Q: What does r²SCAN give for filled skutterudite SrOs4Sb12?
A: The ħω_p (intraband, unscreened) is 2.02 eV, the energy of the lowest-lying plasmon is 16.33 eV, the percentage of solar radiation absorbed by an opaque slab is 57 %, the daylight transmittance of a 10 nm film is 21 % and the mean interband ε″ (800–2500 nm) is 7.4.

Task: estimate the r²SCAN result for La2PdAu in P21/m.
Answer: ħω_p (intraband, unscreened) 4.24 eV, lowest of the three principal unscreened plasma energies 3.92 eV, energy of the lowest-lying plasmon 11.77 eV, plasmonic FOM (−Re ε/Im ε) at 633 nm 0.34, percentage of solar radiation absorbed by an opaque slab 42 % and daylight transmittance of a 10 nm film 40 %